When a H interstitial defect ($\mathrm{H_{i}}$) in boron nitride (BN) (space group F$\bar{4}$3m) is calculated with hybrid DFT (HSE06) (remark: a charge may not be stable; not checked against measurements), the zero-phonon line energy E$_{ZPL}$ for capture of a hole by the defect with charge 0 is 3.92 eV, the reorganization energy for hole capture by the q = 0 defect is 0.71 eV, the average vibrational quantum for hole capture by a center of charge 0 is 238 meV, the ΔE$_b$ (classical, nonradiative hole capture, q = 0) is 3.64 eV, the luminescence band maximum for radiative capture of a hole by the defect with charge 0 is 3.21 eV and the emission FWHM at room temperature for hole capture in charge state 0 is 0.97 eV.

When a Sb-on-C substitution ($\mathrm{Sb_{C}}$) in boron carbide (B$_4$C) (space group Cm) (on the 2a site with 6 B neighbours at a mean 1.74 Å) is calculated with r2SCAN with HSE06 band edges (remark: this method missed its lab check on levels), the zero-phonon line energy E$_{ZPL}$ for capture of a hole by the defect with charge -1 is 2.64 eV, the reorganization energy for hole capture by the q = -1 defect is 0.46 eV, the average vibrational quantum for hole capture by a center of charge -1 is 84 meV, the lower-bound Huang-Rhys factor for capture of a hole by the defect with charge -1 is 5.5, the ΔE$_b$ (classical, nonradiative hole capture, q = -1) is 2.56 eV and the emission FWHM at room temperature for hole capture in charge state -1 is 0.48 eV.

When Sb on Be's site in wurtzite BeO (space group P63mc) is calculated with r2SCAN with HSE06 band edges, the zero-phonon line energy E$_{ZPL}$ for capture of a hole by the defect with charge 0 is 6.08 eV, the reorganization energy for hole capture by the q = 0 defect is 1.44 eV, the average vibrational quantum for hole capture by a center of charge 0 is 87 meV, the lower-bound Huang-Rhys factor for capture of a hole by the defect with charge 0 is 16.6, the ΔE$_b$ (classical, nonradiative hole capture, q = 0) is 3.73 eV and the emission FWHM at room temperature for hole capture in charge state 0 is 0.86 eV.

We ran DD-RSH-CAM on a Be-on-Sc substitution ($\mathrm{Be_{Sc}}$) in ScAl$_7$N$_8$ (space group Cm) (an ordered alloy) (remark: a lower state may be missing; this method missed its lab check on levels) and found that its ZPL of the conduction-band-to-defect transition (initial charge state 0) is 4.07 eV, its lattice reorganization energy λ (e⁻ capture, initial q = 0) is 1.25 eV, its mean phonon energy E$_{ph}$ for capture of an electron by the 0 charge state is 65 meV, its Huang–Rhys factor S (lower bound, electron capture, q = 0) is 19.1, its classical electron capture barrier for charge state 0 is 1.60 eV and its free-to-bound emission peak (radiative electron capture, initial q = 0) is 2.83 eV.

We ran r2SCAN+rVV10 with HSE06 band edges on an Y-on-Sb substitution ($\mathrm{Y_{Sb}}$) in orthorhombic antimony triselenide (space group Pnma) (on the 4c site with 6 Se neighbours at a mean 2.95 Å) and found that its ZPL of the conduction-band-to-defect transition (initial charge state +2) is 0.85 eV, its lattice reorganization energy λ (e⁻ capture, initial q = +2) is 0.98 eV, its mean phonon energy E$_{ph}$ for capture of an electron by the +2 charge state is 9 meV, its Huang–Rhys factor S (lower bound, electron capture, q = +2) is 105.1 and its classical electron capture barrier for charge state +2 is 0.00 eV.

When substitutional O ($\mathrm{O_{Si}}$) in silicon (Si) is calculated with r2SCAN with HSE06 band edges (remark: a less sure level), the zero-phonon line energy E$_{ZPL}$ for capture of a hole by the defect with charge -1 is 0.89 eV, the reorganization energy for hole capture by the q = -1 defect is 0.17 eV, the average vibrational quantum for hole capture by a center of charge -1 is 28 meV, the ΔE$_b$ (classical, nonradiative hole capture, q = -1) is 0.79 eV and the emission FWHM at room temperature for hole capture in charge state -1 is 0.23 eV.

When an As-on-O substitution ($\mathrm{As_{O}}$) in HZO (HfZrO$_4$) (space group P$\bar{1}$) (an ordered alloy, on the 2i site with 1 Hf + 2 Zr + 1 O neighbours at a mean 2.20 Å) is calculated with r2SCAN with HSE06 band edges (remark: this method missed its lab check on levels), the zero-phonon line energy E$_{ZPL}$ for capture of a hole by the defect with charge -1 is 3.35 eV, the reorganization energy for hole capture by the q = -1 defect is 0.96 eV, the average vibrational quantum for hole capture by a center of charge -1 is 55 meV, the lower-bound Huang-Rhys factor for capture of a hole by the defect with charge -1 is 17.5, the ΔE$_b$ (classical, nonradiative hole capture, q = -1) is 1.50 eV and the emission FWHM at room temperature for hole capture in charge state -1 is 0.61 eV.

When interstitial F in rutile SnO2 (space group P42/mnm) is calculated with r2SCAN with HSE06 band edges (remark: a lower state may be missing), the zero-phonon line energy E$_{ZPL}$ for capture of a hole by the defect with charge -1 is 1.66 eV, the reorganization energy for hole capture by the q = -1 defect is 0.88 eV, the average vibrational quantum for hole capture by a center of charge -1 is 11 meV, the lower-bound Huang-Rhys factor for capture of a hole by the defect with charge -1 is 77.7, the ΔE$_b$ (classical, nonradiative hole capture, q = -1) is 0.17 eV and the emission FWHM at room temperature for hole capture in charge state -1 is 0.51 eV.

We ran r2SCAN with HSE06 band edges on a Cl-on-O substitution ($\mathrm{Cl_{O}}$) in paratellurite (tellurium dioxide) (remark: this method missed its lab check on levels) and found that its zero-phonon line energy E$_{ZPL}$ for capture of a hole by the defect with charge -1 is 2.70 eV, its reorganization energy for hole capture by the q = -1 defect is 1.00 eV, its average vibrational quantum for hole capture by a center of charge -1 is 41 meV, its lower-bound Huang-Rhys factor for capture of a hole by the defect with charge -1 is 24.4, its ΔE$_b$ (classical, nonradiative hole capture, q = -1) is 0.73 eV and its emission FWHM at room temperature for hole capture in charge state -1 is 0.59 eV.

We ran hybrid DFT (HSE06) on La on Si's site in zinc-blende GeSi (space group F-43m) (remark: not converged with the cell's size; a charge may not be stable; not checked against measurements) and found that its ZPL of the conduction-band-to-defect transition (initial charge state 0) is 0.56 eV, its lattice reorganization energy λ (e⁻ capture, initial q = 0) is 0.25 eV, its mean phonon energy E$_{ph}$ for capture of an electron by the 0 charge state is 19 meV, its Huang–Rhys factor S (lower bound, electron capture, q = 0) is 13.3, its classical electron capture barrier for charge state 0 is 0.09 eV and its free-to-bound emission peak (radiative electron capture, initial q = 0) is 0.31 eV.

When a Na-on-Mo substitution ($\mathrm{Na_{Mo}}$) in 3R-molybdenum disulphide is calculated with hybrid DFT (HSE06), the zero-phonon line energy E$_{ZPL}$ for capture of a hole by the defect with charge -2 is 0.75 eV, the reorganization energy for hole capture by the q = -2 defect is 0.03 eV, the luminescence band maximum for radiative capture of a hole by the defect with charge -2 is 0.71 eV and the emission FWHM at room temperature for hole capture in charge state -2 is 0.10 eV.

When a Ba-on-Si substitution ($\mathrm{Ba_{Si}}$) in 4H-silicon carbide (space group P6$_3$mc) (on the 2a site with 4 C neighbours at a mean 1.88 Å) is calculated with hybrid DFT (HSE06), the ZPL of the conduction-band-to-defect transition (initial charge state 0) is 1.69 eV, the lattice reorganization energy λ (e⁻ capture, initial q = 0) is 0.40 eV, the mean phonon energy E$_{ph}$ for capture of an electron by the 0 charge state is 70 meV, the Huang–Rhys factor S (lower bound, electron capture, q = 0) is 5.7, the classical electron capture barrier for charge state 0 is 1.03 eV and the free-to-bound emission peak (radiative electron capture, initial q = 0) is 1.29 eV.

When an Au-on-Ga substitution ($\mathrm{Au_{Ga}}$) in gallium(III) nitride (GaN) is calculated with r2SCAN with HSE06 band edges, the zero-phonon line energy E$_{ZPL}$ for capture of a hole by the defect with charge -1 is 1.70 eV, the reorganization energy for hole capture by the q = -1 defect is 0.39 eV, the average vibrational quantum for hole capture by a center of charge -1 is 53 meV, the lower-bound Huang-Rhys factor for capture of a hole by the defect with charge -1 is 7.4, the ΔE$_b$ (classical, nonradiative hole capture, q = -1) is 1.10 eV and the emission FWHM at room temperature for hole capture in charge state -1 is 0.38 eV.

We ran DD-RSH-CAM on a K-on-Ga substitution ($\mathrm{K_{Ga}}$) in indium gallium zinc oxide (ZnInGaO$_4$) (space group R3m) and found that its ZPL of the conduction-band-to-defect transition (initial charge state -1) is 1.55 eV, its lattice reorganization energy λ (e⁻ capture, initial q = -1) is 1.31 eV, its mean phonon energy E$_{ph}$ for capture of an electron by the -1 charge state is 42 meV, its Huang–Rhys factor S (lower bound, electron capture, q = -1) is 31.2 and its classical electron capture barrier for charge state -1 is 0.01 eV.

When a Fe-on-Zn substitution ($\mathrm{Fe_{Zn}}$) in zinc telluride (ZnTe) is calculated with hybrid DFT (HSE06) (remark: this method missed its lab check on levels), the zero-phonon line energy E$_{ZPL}$ for capture of a hole by the defect with charge -1 is 1.78 eV, the reorganization energy for hole capture by the q = -1 defect is 0.17 eV, the average vibrational quantum for hole capture by a center of charge -1 is 18 meV, the lower-bound Huang-Rhys factor for capture of a hole by the defect with charge -1 is 9.4, the ΔE$_b$ (classical, nonradiative hole capture, q = -1) is 3.73 eV and the luminescence band maximum for radiative capture of a hole by the defect with charge -1 is 1.61 eV.

We ran hybrid DFT (HSE06) on interstitial Co in tetragonal PbTiO3 (space group P4mm) (remark: a lower state may be missing; this method missed its lab check on levels) and found that its zero-phonon line energy E$_{ZPL}$ for capture of a hole by the defect with charge +1 is 2.07 eV, its reorganization energy for hole capture by the q = +1 defect is 0.71 eV, its average vibrational quantum for hole capture by a center of charge +1 is 43 meV, its lower-bound Huang-Rhys factor for capture of a hole by the defect with charge +1 is 16.7, its ΔE$_b$ (classical, nonradiative hole capture, q = +1) is 0.65 eV and its luminescence band maximum for radiative capture of a hole by the defect with charge +1 is 1.36 eV.

We ran DD-RSH-CAM on Ta on In's site in InAl7N8 (space group Cm) (an ordered alloy) and found that its zero-phonon line energy E$_{ZPL}$ for capture of a hole by the defect with charge +1 is 3.88 eV, its reorganization energy for hole capture by the q = +1 defect is 0.75 eV, its average vibrational quantum for hole capture by a center of charge +1 is 91 meV, its lower-bound Huang-Rhys factor for capture of a hole by the defect with charge +1 is 8.3, its ΔE$_b$ (classical, nonradiative hole capture, q = +1) is 3.23 eV and its luminescence band maximum for radiative capture of a hole by the defect with charge +1 is 3.12 eV.

When a Se-on-O substitution ($\mathrm{Se_{O}}$) in baddeleyite (zirconium dioxide) (on the 4e site with 3 Zr + 1 O neighbours at a mean 2.21 Å) is calculated with r2SCAN with HSE06 band edges, the ZPL of the conduction-band-to-defect transition (initial charge state +2) is 2.69 eV and the lattice reorganization energy λ (e⁻ capture, initial q = +2) is 2.10 eV.

We ran r2SCAN with HSE06 band edges on a Ni interstitial defect ($\mathrm{Ni_{i}}$) in LiNbO3-type lithium tantalate (remark: a lower state may be missing; a charge may not be stable) and found that its ZPL of the conduction-band-to-defect transition (initial charge state +3) is 3.62 eV, its lattice reorganization energy λ (e⁻ capture, initial q = +3) is 1.18 eV, its mean phonon energy E$_{ph}$ for capture of an electron by the +3 charge state is 68 meV, its Huang–Rhys factor S (lower bound, electron capture, q = +3) is 17.3, its classical electron capture barrier for charge state +3 is 1.27 eV and its emission FWHM at room temperature for electron capture in charge state +3 is 0.72 eV.

We ran DD-RSH-CAM on W on In's site in zinc-blende InP (space group F-43m) and found that its zero-phonon line energy E$_{ZPL}$ for capture of a hole by the defect with charge 0 is 1.23 eV, its reorganization energy for hole capture by the q = 0 defect is 0.12 eV, its luminescence band maximum for radiative capture of a hole by the defect with charge 0 is 1.11 eV and its emission FWHM at room temperature for hole capture in charge state 0 is 0.19 eV.

When an Au-on-Ga substitution ($\mathrm{Au_{Ga}}$) in CuAu-ordered GaAlAs$_2$ (an ordered alloy) is calculated with hybrid DFT (HSE06), the zero-phonon line energy E$_{ZPL}$ for capture of a hole by the defect with charge -2 is 0.97 eV, the reorganization energy for hole capture by the q = -2 defect is 0.11 eV, the average vibrational quantum for hole capture by a center of charge -2 is 31 meV, the lower-bound Huang-Rhys factor for capture of a hole by the defect with charge -2 is 3.8, the ΔE$_b$ (classical, nonradiative hole capture, q = -2) is 1.59 eV and the luminescence band maximum for radiative capture of a hole by the defect with charge -2 is 0.85 eV.

We ran DD-RSH-CAM on Ta on Bi's site in BiSbTe3 (space group P2/m) (an ordered alloy) (remark: an unsure finite-size correction; a charge may not be stable; this method missed its lab check on levels) and found that its zero-phonon line energy E$_{ZPL}$ for capture of a hole by the defect with charge +1 is 0.30 eV, its reorganization energy for hole capture by the q = +1 defect is 0.10 eV, its luminescence band maximum for radiative capture of a hole by the defect with charge +1 is 0.21 eV and its emission FWHM at room temperature for hole capture in charge state +1 is 0.17 eV.

We ran DD-RSH-CAM on a Co-on-Al substitution ($\mathrm{Co_{Al}}$) in GaAl$_7$N$_8$ (space group Cm) (an ordered alloy, on the 2a site with 4 N neighbours at a mean 1.90 Å) (remark: this method missed its lab check on levels) and found that its ZPL of the conduction-band-to-defect transition (initial charge state 0) is 3.59 eV, its lattice reorganization energy λ (e⁻ capture, initial q = 0) is 0.75 eV, its mean phonon energy E$_{ph}$ for capture of an electron by the 0 charge state is 89 meV, its Huang–Rhys factor S (lower bound, electron capture, q = 0) is 8.4, its classical electron capture barrier for charge state 0 is 2.71 eV and its free-to-bound emission peak (radiative electron capture, initial q = 0) is 2.85 eV.

When a H-on-O substitution ($\mathrm{H_{O}}$) in hexagonal germania is calculated with DD-RSH-CAM (remark: a charge may not be stable; this method missed its lab check on levels), the zero-phonon line energy E$_{ZPL}$ for capture of a hole by the defect with charge 0 is 6.51 eV, the reorganization energy for hole capture by the q = 0 defect is 2.11 eV, the average vibrational quantum for hole capture by a center of charge 0 is 55 meV, the ΔE$_b$ (classical, nonradiative hole capture, q = 0) is 2.30 eV, the luminescence band maximum for radiative capture of a hole by the defect with charge 0 is 4.40 eV and the emission FWHM at room temperature for hole capture in charge state 0 is 0.90 eV.